DFT (r2SCAN) gives Pd3InSb2 in P21/m an average Pd Bader charge of -0.46 e, an average In Bader charge of 0.68 e and an average Sb Bader charge of 0.36 e.